First-principles data

formula & theory & remark & adsorption energy at the base of the step, with respect to an isolated atom (negative means binding) [eV] \\
\hline
isolated Ta atom adsorbed at the B-type ledge of Ir(111) (triangular microfacet geometry) & DFT-PBEsol & the same calculation in r2SCAN+rVV10 missed its lab check on metal adatoms & -9.949 \\
single Ti adatom at a densely packed step edge of Pt(100) & r2SCAN+rVV10 & this method missed its lab check on metal adatoms; the adatom is metastable, as it's lower once it enters or rearranges the surface; the program warned about an electronic state & -7.918 \\
single Fe adatom at a densely packed step edge of W(110) & RPBE & the same calculation in r2SCAN+rVV10 missed its lab check on metal adatoms & -4.415 \\
single Ag adatom at a densely packed step edge of Nb(110) & r2SCAN+rVV10 & this method missed its lab check on metal adatoms; the program warned about an electronic state; the slab's magnetism may be an artefact & -3.553 \\
isolated Ni atom adsorbed at the B-type ledge of Al(111) (triangular microfacet geometry) & RPBE & the same calculation in r2SCAN+rVV10 missed its lab check on metal adatoms; the adatom is metastable, as it's lower once it enters or rearranges the surface & -4.560 \\
a single Cr adatom at a close-packed step of Au(100) & r2SCAN+rVV10 & this method missed its lab check on metal adatoms & -3.274 \\
single Mn adatom at a densely packed step edge of Ta(110) & DFT-PBEsol & the same calculation in r2SCAN+rVV10 missed its lab check on metal adatoms; functionals disagree on its spin & -4.414 \\
Mg monomer at an A step (square microfacet) on Rh(111) & RPBE & the same calculation in r2SCAN+rVV10 missed its lab check on metal adatoms & -2.881 \\
isolated Pd atom adsorbed at the B-type ledge of Ag(111) (triangular microfacet geometry) & RPBE & the same calculation in r2SCAN+rVV10 missed its lab check on metal adatoms & -2.654 \\
a single Hf adatom at a close-packed step of Cu(100) & DFT-PBEsol & the same calculation in r2SCAN+rVV10 missed its lab check on metal adatoms; the adatom is metastable, as it's lower once it enters or rearranges the surface & -6.107 \\
a single Fe adatom at a B step (with a triangular microfacet) of Pd(111) & RPBE & the same calculation in r2SCAN+rVV10 missed its lab check on metal adatoms; the adatom is metastable, as it's lower once it enters or rearranges the surface; the slab's magnetism may be an artefact & -4.179 \\
a single Co adatom at a B step (with a triangular microfacet) of Mg(0001) & r2SCAN+rVV10 & this method missed its lab check on metal adatoms; the adatom is metastable, as it's lower once it enters or rearranges the surface & -3.291 \\
Ti monomer at an A step (square microfacet) on Zr(0001) & RPBE & the same calculation in r2SCAN+rVV10 missed its lab check on metal adatoms; functionals disagree on its spin; the slab's magnetism may be an artefact & -4.297 \\
a single Co adatom at a B step (with a triangular microfacet) of Ti(0001) & r2SCAN+rVV10 & this method missed its lab check on metal adatoms & -4.930 \\